Formula & Space group & Method & Remark & Formation energy [eV/atom] \\
\hline
AuCu2Zn & Pmm2, orthorhombic & HSE06 hybrid DFT & doubtful: it includes the strain energy of another functional's geometry & -0.11 \\
Ti8SnGeN4O2 & Imm2, orthorhombic & DFT (PBEsol) & - & -1.78 \\
Sr2CaAg3 & P-3m1, trigonal & r2SCAN+D3(BJ) & - & -0.23 \\
Ni8CuAu & C2/m, monoclinic & HSE06 hybrid DFT & doubtful: the cell isn't fully relaxed & -0.05 \\
Sr2CuSi & R3m, rhombohedral & r2SCAN+SOC & doubtful: it includes the strain energy of another functional's geometry & -0.35 \\
CuAlGe & F-43m & DFT-LDA & doubtful: it includes the strain energy of another functional's geometry & -0.12 \\
LiCdInSe3 & Cm, monoclinic & vdW-DF-C09 & doubtful: it includes the strain energy of another functional's geometry & -0.76 \\
BaTa2Se5S & Cm, monoclinic & r2SCAN meta-GGA & - & -1.11 \\
Pb5SnS6 & P2/m, monoclinic & DFT (PBEsol) & - & -0.54 \\
In6AlP5Sb2 & R3m, rhombohedral & r2SCAN+rVV10 & - & -0.27 \\
Pb2SnSTe2 & P3m1, trigonal & r2SCAN meta-GGA & - & -0.46 \\
ZrS2IBr & P-1, triclinic & r2SCAN+D3(BJ) & - & -1.42 \\